- Ta2CoAl3 (P63/mmc): GGA-PBEsol bulk modulus B 184 GPa
- orthorhombic MnMoNb6 (Cmmm): SevenNet-0 (machine-learned potential) bulk modulus B 196 GPa
- Ni3Cu2Al3 (P-1): EAM (force field) bulk modulus B 70 GPa
- shandite-type Pd3S2Tl2: PET-OMAD-S (machine-learned potential) bulk modulus B 64 GPa